First-principles data

## zero-bias junction of FE Hf0.5Zr0.5O2(001) (Pca2_1) with Ti-terminated TiN(111) on both sides, 8 cation planes thick, ordered alloy, rock-salt TiN strained to fit the film, single domain, polarization counted from cubic fluorite, with Sn in place of all the outermost cations at its top interface, polarized toward the top interface, at the interface that the polarization points away from
r2SCAN+rVV10 results
remark: not checked against measurements; an interface reacted
areal number density of film O to electrode Ti contacts: 22.7 per nm²
minimum d(O–Ti) across the interface (film O, electrode Ti): 2.07 Å
interatomic distance averaged over O(film)···Ti(electrode) contacts: 2.15 Å
areal number density of film Zr to electrode Ti contacts: 13.9 per nm²
minimum d(Zr–Ti) across the interface (film Zr, electrode Ti): 2.94 Å
interatomic distance averaged over Zr(film)···Ti(electrode) contacts: 3.49 Å

## a shorted capacitor of polar (Pca21) HfO2 (001) between Ti-ended TiC(111) electrodes, 8 cation planes thick, rock-salt TiC strained to fit the film, abrupt single-domain model, polarization counted from cubic fluorite, at the interface that the polarization points toward
r2SCAN+rVV10 results
remark: not checked against measurements; the film became distorted at an interface; the film reconstructed here
areal number density of film O to electrode Ti contacts: 22.9 per nm²
minimum d(O–Ti) across the interface (film O, electrode Ti): 2.09 Å
interatomic distance averaged over O(film)···Ti(electrode) contacts: 2.24 Å
areal number density of film Hf to electrode Ti contacts: 25.5 per nm²
minimum d(Hf–Ti) across the interface (film Hf, electrode Ti): 2.90 Å
interatomic distance averaged over Hf(film)···Ti(electrode) contacts: 3.32 Å

## zero-bias junction of FE ZrO2(001) (Pca2_1) with Ti-terminated TiN(111) on both sides, 8 cation planes thick, rock-salt TiN strained to fit the film, abrupt single-domain model, polarization counted from cubic fluorite, with 1/2 F added for each outermost cation at its top interface, polarized away from the top interface, at the interface that the polarization points toward
r2SCAN+rVV10 results
remark: not checked against measurements; the film reconstructed here
areal number density of film O to electrode Ti contacts: 22.5 per nm²
minimum d(O–Ti) across the interface (film O, electrode Ti): 2.01 Å
interatomic distance averaged over O(film)···Ti(electrode) contacts: 2.15 Å
areal number density of film Zr to electrode Ti contacts: 23.8 per nm²
minimum d(Zr–Ti) across the interface (film Zr, electrode Ti): 2.74 Å
interatomic distance averaged over Zr(film)···Ti(electrode) contacts: 3.24 Å